First-principles data

Crystal, System, Method, Remark, Result
reaction RuCp2* → Ru(Cp)* + (Cp)* on Ru(0001) precovered with 3.8 CO per nm², supercell area of 1.59 nm², r2SCAN+rVV10//rev-vdW-DF2, the same calculation in rev-vdW-DF2 missed its lab check on clean surfaces' barriers; the saddle is mainly another motion than the bond's breaking, "forward barrier Ea,fwd, referenced to the adsorbed reactant 1.36 eV"
reaction Ir(MeCp)* → Ir(cyclo[C(CH2)CHCHCHCH])* + H* on Ir(100), -, optB88-vdW//rev-vdW-DF2, "the same calculation in rev-vdW-DF2 missed its lab check; the barrier may be too low, as DFT didn't follow the whole path", "forward barrier Ea,fwd, referenced to the adsorbed reactant 0.75 eV"
the reaction NH3* → NH2* + H* on Rh(111) precovered with 1.3 hfac per nm², "1.57 nm² cell, hfac: hexafluoroacetylacetonate", optB88-vdW//rev-vdW-DF2, the same calculation in rev-vdW-DF2 missed its lab check on clean surfaces' barriers, "forward barrier Ea,fwd, referenced to the adsorbed reactant 1.80 eV; reverse activation energy relative to the separately adsorbed products 1.28 eV"
the reaction MoI4* → MoI3* + I* on Mo(110) precovered with 10.7 H per nm², 1.12 nm² cell, rev-vdW-DF2, "this method missed its lab check on clean surfaces' barriers; it may split as it lands; the barrier may be too high, as the path starts above the reactants' lowest state", "forward barrier Ea,fwd, referenced to the adsorbed reactant 0.80 eV"